Within r²SCAN, a (21-34)-oriented Mg3WO6 surface [R-3] (MgO-terminated, with MgO2 and MgW2O5 beneath) is found to have a surface energy of 1.29 J/m².
Within r²SCAN with HSE06 band edges, Sb on Cs's site in CsSbF4 [Pbam] (site 4g at 0.09 0.12 0) (remark: From another starting structure this defect rearranged the whole cell, so a lower form exists, its energies are upper limits, and its levels may be wrong) is found to have a transition level above valence band (+3/+2) of 0.51 eV, a transition level below conduction band (+3/+2) of 5.33 eV, a transition level above valence band (-1/-4) of 3.93 eV and a transition level below conduction band (-1/-4) of 1.91 eV.
The interchange of one Ge atom and one Ti atom in C54 titanium digermanide (charge: 0) was studied in r²SCAN, where its energy to exchange two nearby atoms equals 3.47 eV.
a (10-11)-oriented Ba6NiPd surface [P-31c] (terminated by a half layer of Ni, with Ba beneath) was studied in r²SCAN, where its surface energy equals 0.40 J/m².
A vacancy on the oxygen sublattice (v_O) in columbite-type magnesium metavanadate (8d site (0.08, 0.12, 0.6)) was studied in r²SCAN with HSE06 band edges (remark: further charges may be stable), where its unpaired electrons (charge +2) equals 0.00 and its unpaired electrons (charge +1) equals 1.
A vacancy on the oxygen sublattice (v_O) in BiZn2VO6 [P-1] (Wyckoff site 2i, x = 0.44, y = 0.62, z = 0.19) was studied in HSE06, where its transition level above valence band (+2/+1) equals 2.50 eV and its transition level below conduction band (+2/+1) equals 1.55 eV.
a (001)-oriented Ba2SmCu3O6 surface [P4/mmm] (Cu-terminated, with 2 O beneath) was studied in r²SCAN, where its work function equals 5.78 eV.
Within r²SCAN, a (101)-oriented Ni4PdAlP surface [P4/mmm] (Pd-terminated, with Ni beneath and, on the other side, Ni-terminated, with Ni and AlP beneath) is found to have a mean surface energy of 2.09 J/m² and a mean tensile surface stress averaged over directions of 1.7 N/m.
RuIrO4 [I4_1md] was studied in r²SCAN, where its states at Fermi level with spin-orbit coupling equals 0.28 per eV per atom and its cohesive energy with spin-orbit coupling equals 5.08 eV/atom.
δ-tungstia was studied in r²SCAN, where its theoretical least direct gap with spin-orbit coupling equals 2.06 eV. Experimentally, it has a band gap of 2.6 eV (δ (triclinic), before transition to ε phase near -40 C).
Tin on the bismuth site (Sn_Bi) in Sr4Bi2O9 [P2_1/c] (Wyckoff position 2b (0.5, 0, 0), chemical potentials fixed by the host's decomposition products) was studied in r²SCAN with HSE06 band edges (remark: further charges may be stable), where its formation energy with Fermi level at valence band top (charge +1) equals 0.86 eV and its formation energy with Fermi level at valence band top (charge -1) equals 2.54 eV.
a (102)-oriented ordered CuIn0.5Al0.5S2 surface [I-42m] (S-terminated, with Cu2InAlS2 beneath, from the bulk band edges) was studied in r²SCAN, where its ionization energy equals 5.34 eV.
The arsenic-nitrogen pair (As_Si–N_C) in 4H-carborundum was studied in HSE06 (remark: shallow levels aren't counted), where its highest stable charge equals 2 e and its lowest stable charge equals 0 e.
Within r²SCAN, a (110)-oriented BaHo2PdO5 surface [P4/mbm] (terminated by a half layer of Ba2O2, with Ho beneath, from the bulk band edges) (remark: 4f levels left out) is found to have an ionization energy of 3.28 eV.
a (100)-oriented HfAu4Zn surface [C2/m] (Au-terminated, with Au and HfZn beneath) was studied in r²SCAN, where its surface energy equals 1.43 J/m².
Mg on Al's site in Al2(CN2)3 [R-3c] was studied in r²SCAN with HSE06 band edges (remark: further charges may be stable), where its transition level above valence band (0/-1) equals 0.99 eV and its transition level below conduction band (0/-1) equals 3.18 eV.
Ta on Si's site in Si2ON2 [Cmc21] was studied in r²SCAN with HSE06 band edges, where its transition level above valence band (+1/0) equals 3.85 eV, its transition level below conduction band (+1/0) equals 2.76 eV, its transition level above valence band (-2/-3) equals 6.32 eV and its transition level below conduction band (-2/-3) equals 0.29 eV.
Within r²SCAN with HSE06 band edges, interstitial H in Cu2MgSnSe4 [I-4] (in the growth that favours it most) (remark: further charges may be stable) is found to have a formation energy with Fermi level in mid gap of 1.44 eV.
Within r²SCAN, a (101)-oriented Ba3IrO7 surface [P4/mbm] (BaO-terminated, with O beneath) is found to have an outer atoms move out from slab middle (O) of 0.28 Å and an outer atoms move out from slab middle (Ba) of -0.23 Å.
A disordered solid solution of MnIr1−xPdx (x = 0.75) [P4/mmm] was studied in r²SCAN, where its mixing energy equals 19.8 meV/atom, its interaction parameter equals 0.211 eV per shared site, its net spin moment equals 0.00 μB/atom, its density equals 10.46 g/cm³ and its volume above Vegard's law equals 0.7 %.
Ge2Te3 [P-31m] was studied in r²SCAN+rVV10, where its layer thickness between outermost nuclei equals 3.78 Å, its layer strain when freed equals -0.3 %, its layer spacing in the crystal equals 7.08 Å and its shortest contact between layers equals 3.83 Å.
O on N's site next to interstitial O in β-Si3N4 [P63/m] was studied in PBE0 (remark: the host may rearrange around O_i(-2)), where its binding energy (positive if they attract) (O_N(+1) + O_i(-2) → O_N–O_i(-1)) equals 3.35 eV.
Within r²SCAN+rVV10, a (01-1)-oriented Au2SnF8 surface [P-1] (F-terminated, with F and F beneath) is found to have a cleavage energy of 23.8 meV/Å² and a tensile surface stress averaged over directions of 0.1 N/m.
Within DD-RSH-CAM, a vacancy on the selenium sublattice (V_Se) in YCuOSe [P4/nmm] is found to have a transition level above valence band (+2/+1) of 0.89 eV, a transition level below conduction band (+2/+1) of 2.12 eV, a transition level above valence band (+1/0) of 0.92 eV, a transition level below conduction band (+1/0) of 2.09 eV, a transition level above valence band (0/-1) of 2.57 eV and a transition level below conduction band (0/-1) of 0.44 eV.